First-principles data

[DFT-PBE] Cu3Sb4Se8 (Pm), (001) surface: surface energy = 0.11 J/m2
[DFT-r2SCAN] CsThAu4 (P6/mmm), (0001) surface: surface energy = 0.36 J/m2